{"compound": "amorphous oxide of Ga and Zn in the atomic ratio 1:1", "system": "O atom (neighbours Ga at 1.84 Å (which has 4 O), Zn at 1.92 Å (3 O), Zn at 1.93 Å (4 O); 2.82 Å from the defect) at an O vacancy holding one H (charge -1; as H on metal; the missing O was bonded to 1 Ga and 3 Zn; nearest metals Zn at 1.7 Å, Zn at 1.9 Å, Ga at 2.2 Å, Zn at 2.6 Å and Ga at 3.2 Å)", "method": "HSE06 ΔSCF on r2SCAN geometries", "remark": "not checked against measurements; a learned potential made the glass; metals trap two of the electrons; without the cell's charged background, about 0.2 eV higher per unit of positive charge", "O 1s BE shift vs. mean O BE of the defect-free film [eV]": -0.49}
{"compound": "diamond(001)-2×1-H", "system": "reaction NH2(g) + H* → NH3(g) (abstraction by a radical) at a surface C atom, surface supercell of 1.01 nm²", "method": "RPBE//r2SCAN+rVV10", "remark": "r2SCAN+rVV10 missed its lab check on barriers", "activation energy from the adsorbed state [eV]": 0.20, "energy of the transition state above the separated reactants [eV]": 0.23, "barrier for the back reaction of the adsorbed products [eV]": 0.55, "effective energy barrier including the desorption step (largest climb from any state to any later state) [eV]": 0.23}
{"compound": "AlN (0001) face with adsorbed fluorine (F/top-layer Al atomic ratio = 0.75)", "system": "surface Al atom (bonded to 3 N, and to C of the adsorbate; 1.6 Å below the adsorbate-free surface's top heavy atom) beside reacted ZnEt2 (split into C2H5Zn (on F) and C2H5 (on Al)), at a coverage of 1.00/nm²", "method": "HSE06 ΔSCF on r2SCAN+rVV10 geometries", "remark": "its lab check passed, but had no case like this; the slab has an unscreened polarization field; the slab's own field lowers the top's lines by roughly 0.55 eV against the substrate's; other products may be lower", "ΔBE(Al 2p3/2) vs. the substrate peak [eV]": -0.92}
{"compound": "Sn in place of one Ti atom 2.8 Å below the Si/Ti-terminated C54-TiSi2(131) surface", "system": "axes a < b < c", "method": "rev-vdW-DF2", "Sn height above the topmost atoms of the clean surface [Å]": -2.73, "distance of Sn from the ideal lattice position [Å]": 0.12, "nearest-neighbor Sn–Si distance [Å]": 2.72, "nearest-neighbor Sn–Ti distance [Å]": 3.00, "partial charge on Sn from Bader analysis [e]": 0.15, "maximum host-atom displacement Δr_max [Å]": 0.76}
{"compound": "antipolar orthorhombic (Pbca) HfO2 with Na on 6.25% of the cation sites and compensating vacancies on 4.69% of the O sites", "system": "stress-free, one quasi-random Hf30Na2O61 cell", "method": "r2SCAN", "remark": "not checked against measurements", "shortest cell edge in the pseudocubic setting [Å]": 5.006, "length of the middle pseudocubic axis [Å]": 5.111, "largest pseudocubic lattice parameter [Å]": 5.222}
{"compound": "gaseous BMe2(CH2Ph)", "system": "name: (benzyl)dimethylborane", "method": "PBE0-D3(BJ)//ωB97X-D3(BJ)", "remark": "not checked against measurements; the ion is at best metastable", "AEA with rearrangement upon electron attachment [eV]": -0.32, "anion vertical detachment energy (after anion rearrangement) [eV]": 0.60}
{"compound": "oxidative addition IrH(PF₃)₃(g) + H₂O(g) → IrH₂(OH)(PF₃)₃(g)", "method": "ωB97M-V//ωB97X-D3(BJ)", "remark": "this method missed its lab check on activation energies", "H(TS) − H(separated reactants) at 298 K on the singlet (S = 0) surface [kJ mol⁻¹]": 98.3}
{"compound": "V_OH defect (one H inside an O vacancy) in a-Ga-Sn-Zn-O with Ga:Sn:Zn = 1:2:4", "method": "DD-PBE0", "remark": "a learned potential made the glass; not checked against measurements", "standard deviation over sites of the reaction energy per H for filling the vacancy from H₂ gas, charge state 0 empty and +1 filled, Fermi level at the CBM [eV]": 0.33, "standard deviation over sites of the reaction energy per H for filling the vacancy from H₂ gas, charge state +2 empty and +1 filled, Fermi level at the CBM [eV]": 0.38}
{"compound": "reaction Co(tmeda)Cl2* → Co(tmeda)Cl* + Cl* on Si-terminated CoSi2(111) precovered with 8.1 Cl per nm²", "system": "1.49 nm² cell, tmeda: tetramethylethylenediamine", "method": "rev-vdW-DF2", "remark": "this method missed its lab check on clean surfaces' barriers; the surface itself rearranges; the barrier may be far too high, as the path may not begin at the reactant's lowest pose; only an estimate, as no saddle converged", "ETS − EIS, with the adsorbed reactant as initial state [eV]": 1.95}
{"compound": "hydroxylated rutile SnO2(110), with 4.7 terminal OH and 4.7 bridging OH per nm²", "system": "ordered monolayer of the aminosilane C16H37NSi (O-H* + R-SiMe2(NMe2) → O-SiMe2R* + HNMe2, R = dodecyl), areal density 3.11 nm⁻², 2-molecule supercell", "method": "r2SCAN+rVV10 on rev-vdW-DF2 geometries", "remark": "not checked against measurements; sensitive to the slab's thickness", "ΔE_rxn per molecule (vs uncoated surface + gas, negative if favourable) [eV]": -1.21}
{"compound": "Ge(100)-(2×1), with one OH and one H on each dimer, and every OH on the same side of the row", "system": "band of the Ge-O stretch of OH bonded to Ge (3 modes per cell) at the reacting site before the step O-H* + Hf(NEtMe)4 → O-Hf(NEtMe)3* + HNEtMe, 1.3 nm² cell", "method": "rev-vdW-DF2", "remark": "not checked against measurements", "surface-normal component of the infrared intensity per cell [km/mol]": 68}
{"compound": "amorphous Ga-Zn oxide (Ga:Zn = 2:1)", "system": "Zn atom (bonded to 4 O; 2.52 Å from the defect) at interstitial H (charge -1; as a hydroxyl; nearest metals Ga at 2.5 Å, Zn at 2.5 Å, Ga at 2.5 Å, Ga at 2.7 Å and Ga at 2.8 Å)", "method": "HSE06 on r2SCAN geometries", "remark": "such values missed their lab check; a learned potential made the glass; metals trap two of the electrons", "⁶⁷Zn quadrupole coupling C_Q (eQV_zz/h) [MHz]": -13.8}
{"compound": "lithium aluminide", "space_group": "Fd3̄m, cubic", "system": "N in an interstitial position neighboring a Li vacancy, in a hole beside the vacant site", "method": "LAK + defect scattering theory", "remark": "not checked against measurements; less reliable, as a host atom has left its site; may not be converged with the cell's size", "residual resistivity per atomic percent in the dilute limit [μΩ cm per at.%]": 88.7}
{"compound": "the aqueous cleavage of the Sn-O bond of SnF3-OSi(OH)3 (a cluster model of a silicate of Sn) by HF2⁻", "system": "3 further explicit waters, etchant at 1 mol/L, a path on which the metal first binds the new group", "method": "PBE0-D3(BJ)/SMD//B3LYP-D4", "remark": "this method missed its lab check; includes the metal's uptake of water; the metal may hold too few waters; forms with a further bridge, which can be much lower, were left out", "Gibbs free energy of the reactant complex relative to the separated reactants at 25 °C [kJ mol⁻¹]": -130.2, "Gibbs free energy change at 25 °C from the separated reactants to transition state 1 (Sn-F bond-forming step) [kJ mol⁻¹]": -68.7, "relative free energy ΔG of IM1 at 25 °C (bond still intact, new ligand other than water at the metal centre, separated reactants taken as zero) [kJ mol⁻¹]": -141.5, "free energy of the Sn–F bond-forming/H-transfer transition state TS2 at 25 °C relative to the reactants at infinite separation [kJ mol⁻¹]": -93.2, "Gibbs free energy of the second intermediate (bond intact, new non-water ligand on the metal) relative to the separated reactants at 25 °C [kJ mol⁻¹]": -149.3, "relative free energy of TS3 (2 H transfers, 25 °C, isolated reactants = 0) [kJ mol⁻¹]": -150.7}
{"compound": "an SnS-type monolayer of PbSnSSe (Sn and Se above, Pb and S below)", "system": "relaxed from a polar start", "method": "r2SCAN+rVV10", "remark": "not checked against measurements", "effective charge per metal atom averaged over the polar displacement [e]": 4.8}
{"compound": "non-crystalline InGaZnO₄ formed by cooling at 3 kelvin per picosecond", "system": "O atom (bonded to 3 In and 1 Ga; 2.79 Å from the defect) at an O vacancy (charge 0; the missing O was bonded to 2 In and 1 Ga; nearest metals In at 1.4 Å, In at 2.3 Å, Ga at 2.4 Å, In at 3.1 Å and Zn at 3.2 Å)", "method": "r2SCAN", "remark": "not checked against measurements; a learned potential made the glass; with the core hole its sign may differ", "initial-state O 1s core-level binding energy shift relative to the O average in the defect-free film [eV]": 0.23, "O 1s binding energy shift in the initial-state approximation, relative to the same atom without the defect [eV]": -0.26}
{"compound": "clean (0001) surface of ruthenium", "system": "intact adsorbed HfCp2Cl2, at a coverage of 0.99/nm²", "method": "r2SCAN on r2SCAN+rVV10 geometries", "remark": "partly dissociated, with a bond stretched by over 18%", "work function (WF) of the surface with the adsorbed species [eV]": 3.84}
{"compound": "clean (111) surface of aluminum", "system": "band of the rock of CH3 bonded to N (the 3rd highest in wavenumber of 3 such; one mode per cell) at the reacting site before the step SiMe3* → SiMe2* + Me* (earlier: SiMe3(NMe2) dissociates at its bond to NMe2), simulation cell of 1.1 nm²", "method": "rev-vdW-DF2", "remark": "such values missed their lab check in r2SCAN+rVV10", "harmonic wavenumber [cm-1]": 1064}
{"compound": "ordered Hf₀.₅Zr₀.₅O₂", "space_group": "Pc, monoclinic", "system": "Sc substituting for Hf neighboring Sc substituting for Hf, atomically ordered alloy, global-minimum geometry for each charge state q", "method": "HSE06", "remark": "the pair may not be bound; not checked against measurements", "transition level (2−/0) above Ev [eV]": 1.34, "pressure derivative of the (0/-2) level position above the valence-band maximum [meV/GPa]": -4, "pressure coefficient of the (0/-2) transition level relative to the conduction band, as depth below the CBM [meV/GPa]": 15}
{"compound": "diffusion of Ta along the fcc Ir Σ5 (210)[001] symmetric tilt GB", "method": "r2SCAN", "remark": "this method missed its lab check", "total activation energy for diffusion along [001] [eV]": 3.03, "total activation energy for diffusion along [12̄0] [eV]": 3.08, "minimum activation energy over directions, referenced to bulk diffusion [eV]": -1.34, "activation energy in the easiest direction minus the bulk value, plus the segregation energy [eV]": -1.52}
{"compound": "amorphous In-Zn oxide (In:Zn = 1:3)", "system": "In atom (bonded to 5 O; to 6 O without the defect; 3.79 Å from the defect) at an O vacancy (charge 0; the missing O was bonded to 2 In and 2 Zn; nearest metals In at 1.5 Å, In at 2.0 Å, Zn at 2.5 Å, Zn at 2.9 Å and Zn at 3.0 Å)", "method": "LAK on r2SCAN geometries", "remark": "such values missed their lab check, which had only other elements; a learned potential made the glass; includes a lasting rearrangement of the glass", "nuclear quadrupole interaction constant C_Q(¹¹⁵In) [MHz]": 276}
{"compound": "zircon-type hafnium(IV) silicate", "system": "Al substituting for Si neighboring Y substituting for Hf, charge -1, spin 1/2, about Cs symmetry, nucleus: O with 1 Si at 1.63 Å and 2 Hf at 2.11 to 2.29 Å, 2.73 Å from the atom with the most spin, mean of 2 alike", "method": "HSE06", "Fermi contact hyperfine coupling a_iso of ¹⁷O [MHz]": -6.62, "anisotropic ¹⁷O hyperfine coupling constant b (A∥ = a + 2b) [MHz]": -6.19, "¹⁷O quadrupole coupling constant [MHz]": 2.99, "EFG asymmetry parameter η": 0.85, "spin-up minus spin-down electron count in the atom's Voronoi cell [electrons]": 0.033, "Ns↑ − Ns↓ in the atom's PAW sphere [electrons]": 0.001}
{"compound": "amorphous oxide of In and Ga in the atomic ratio 1:5", "system": "O atom (neighbours Ga at 1.86 Å (which has 4 O), Ga at 1.87 Å (5 O), Ga at 2.09 Å (5 O)), melt-quench model no. 3, without defects, 1 eV smearing, energy calibration from the experimental ZnO peak position", "method": "r2SCAN with half a core hole", "remark": "not checked against measurements; a learned potential made the glass", "oxygen K-edge photoabsorption cross section at peak 1 of 2 [Mb]": 1.26, "O K-edge XAS peak cross-section (peak 2 of 2) [Mb]": 1.08}
{"compound": "*MoO₂I₂ → *MoOI₂ + *O on CH₃*-precovered Mo(321), 7.2 CH₃* nm⁻²", "system": "A = 1.11 nm²", "method": "r2SCAN+rVV10//rev-vdW-DF2", "remark": "the same calculation in rev-vdW-DF2 missed its lab check on clean surfaces' barriers; the layer rearranges into a higher form than its reference, and a lower one may exist; the saddle has no imaginary mode on a rigid slab; the search may have missed a lower arrangement of the layer", "ETS − EIS, with the adsorbed reactant as initial state [eV]": 0.48}